Computed values

| Crystal | System | Functional | Remark | Relaxation volume (charge state +1, electron reservoir at the VBM) [Å3] | Relaxation volume of the defect with charge +1, electron chemical potential at the CBM [Å3] |
|---|---|---|---|---|---|
| corundum (Al2O3) | Cl-for-O substitution paired with a Zn-for-Al substitution, lowest-energy configuration for each charge state | hybrid DFT (HSE06) | not checked against measurements | 17.5 | 25.7 |